Calculated properties

With PET-OMat-S (machine-learned potential), we obtain for IrCo6 (space group R-3) (remark: without LO-TO splitting) an ω_max(Γ) of 234 cm-1.
Calculations on Sn2SiGe3 (space group P3m1) with PET-OMat-S (machine-learned potential) (remark: without LO-TO splitting) yield an ω_max(Γ) of 358 cm-1.
Calculations on HfZnZr (space group I4mm) with PBEsol (remark: without LO-TO splitting) yield an ω_max(Γ) of 190 cm-1.
With MACE-MPA-0 (machine-learned potential), we obtain for zinc metastannate (space group C2/m) (remark: without LO-TO splitting) an ω_max(Γ) of 642 cm-1.